Crystal	Symmetry	Case	Functional	Remark	Result
hydrogen-passivated Si0.5Ge0.5(100)-2×1 surface (one H on each dimer atom)	-	surface Ge atom (bonded to H and 2 Ge, and to Zn of the adsorbate; 0.2 Å above the adsorbate-free surface's top heavy atom) beside reacted ZnEt2 (split into C2H5Zn (on Ge) and C2H5 (on Si)), areal coverage of 0.82 per square nanometer	HSE06 ΔSCF on r²SCAN+rVV10 geometries	its lab check passed, but had no case like this; one random arrangement of the alloy; a 3p hole stands in for the 3d one; other products may be lower	core-level Ge 3d5/2 binding energy (from the vacuum level of the adsorbate-free surface, calibrated to one measured line) 33.67 eV; core-level Ge 3d5/2 binding-energy shift (relative to the substrate's own line) -0.02 eV
SiHCl2 adsorbed on the (111) facet of NiSi2 with Si as the terminating layer	-	-	optB88-vdW//rev-vdW-DF2	the same calculation in rev-vdW-DF2 missed its lab check	formation energy (against HCl(g), SiH4(g) and H2(g)) -2.54 eV
the gas-phase dissociative electron attachment e⁻ + SiF4(PMe3) → SiF3(PMe3)⁻ (as loosely held pieces) + F	-	-	PBE0-D3(BJ)//ωB97X-D3(BJ)	not checked against measurements	thermochemical threshold energy at 0 K 4.40 eV
periodic stack of TiO2 and GeO2 (101) layers sharing one rutile lattice	-	P21/c, 1:1 cation planes per period, zero-stress geometry, ideal rutile frame, monodomain, fixed strain, 0 K	r²SCAN+rVV10 with PBEsol's Born charges and ε∞	this method missed its lab check; undoped rutile TiO2 comes out much too soft	mean static permittivity 108; static permittivity normal to the layers 40.4; static permittivity along a 141; static permittivity along b 139; static permittivity along c 45.0
a regular Hf-O bond near the interface of HfO2/nitrided SiO2 on Si(001)	-	1.1 Å into the amorphous SiO2 from interface 2, the first interface of SiO2 with HfO2, total charge 0, reaction: Hf-O + H2 → Hf-H + H-O	r2SCAN	one path at one site in one model; the bonds that change differ from those named; an end point may not be fully relaxed; not checked against measurements	energy of the initial state relative to the neutral site alone and H2 in the gas 0.08 eV; energy of the transition state relative to the neutral site alone and H2 in the gas 2.58 eV; energy of the final state relative to the neutral site alone and H2 in the gas 1.81 eV
bare TiN(100)	-	reaction Mo(NMe2)4 → C8H23MoN4* + H* (by C-H scission, on the surface's metal atoms; Mo(NMe2)4 = tetrakis(dimethylamido)molybdenum) at a full inhibitor layer of bis(dimethylamino)dimethylsilane (bound by SiMe2(NMe2)2 → SiC4H12N* + C2H6N*; 1.1 per nm²), 1.78 nm² cell	r²SCAN+rVV10	not checked against measurements; its electronic state is in doubt; other bonds change too	reaction energy (from the separated reactants to the adsorbed products) -0.12 eV
hafnium(IV) silicate (HfSiO4)	I41/amd, #141	interstitial magnesium atom (Mg_{i}), at the global minimum of its migration energy profile	PBEsol	not checked against measurements	relaxation volume (charge +2, Fermi level at the valence band top) 8.4 Å³; relaxation volume (charge +2, Fermi level at the conduction band bottom) 15.7 Å³
vapor-phase ligand metathesis of Ni(CH2CHCH2)2 with Al(CH3)3 giving Ni(CH2CHCH2)(CH3) and Al(CH2CHCH2)(CH3)2	-	-	collision-limit rate theory on r²SCAN-D4//ωB97X-D3(BJ)	not checked against measurements; no saddle was found, and the real rate may be far lower; one step's saddle wasn't found in DFT	log10 of an upper bound on the rate constant in cm³ molecule⁻¹ s⁻¹ (100 °C, high-pressure limit) -28.4; log10 of an upper bound on the rate constant in cm³ molecule⁻¹ s⁻¹ (200 °C, high-pressure limit) -23.9; log10 of an upper bound on the rate constant in cm³ molecule⁻¹ s⁻¹ (300 °C, high-pressure limit) -21.0; log10 of an upper bound on the rate constant in cm³ molecule⁻¹ s⁻¹ (400 °C, high-pressure limit) -18.9
dissociation of adsorbed CH3NC(CH3)(O)NCH3 into adsorbed N,N'-dimethylacetamidinate and O on Rh(111)	-	Me-amd: N,N'-dimethylacetamidinate	harmonic transition-state theory on optB88-vdW//rev-vdW-DF2	the same calculation in rev-vdW-DF2 missed its lab check on barriers	log10 of the forward rate constant in s⁻¹ (200 °C) 8.6; log10 of the forward rate constant in s⁻¹ (300 °C) 9.5; log10 of the forward rate constant in s⁻¹ (400 °C) 10.1; log10 of the backward rate constant in s⁻¹ (300 °C, per site at unit coverages) -1.6
the transition state of the gas-phase silylation SiH2Cl2 + Si2H6 → SiH3SiHCl2 + SiH4	-	singlet path	ωB97X-D3(BJ)	-	magnitude of the imaginary frequency 287 cm-1; Si-Si distance (additional bond between the two reactants) 2.48 Å; Si-Si Mayer bond order (additional bond between the two reactants) 0.51; total Hirshfeld charge on the first reactant's atoms -0.13 e
low-density amorphous structure of InGaZnO4 at 5.53 grams per cubic centimetre	-	O atom (bonded to 2 In and 1 Zn; 2.25 Å from the defect) at an O vacancy holding one H (charge -1; as H on metal; the missing O was bonded to 3 In and 1 Zn; nearest metals In at 1.7 Å, Zn at 2.0 Å, In at 2.5 Å, In at 2.7 Å and In at 2.8 Å)	HSE06 on r²SCAN geometries	such values missed their lab check; a learned potential made the glass; it may ionize in a larger cell; metals trap two of the electrons, and in HSE06 such forms are almost never as stable as charge +1; the sign means little, as η is near 1	quadrupole coupling C_Q of ¹⁷O -3.29 MHz
reaction of adsorbed N,N'-diisopropylacetamidinate with adsorbed N2H4 to give adsorbed N,N'-diisopropylacetamidine and adsorbed NH2NH on Cu(111)	-	HiPr-amd: N,N'-diisopropylacetamidine, iPr-amd: N,N'-diisopropylacetamidinate	rev-vdW-DF2	not checked against measurements	reaction energy (each species adsorbed separately) -0.13 eV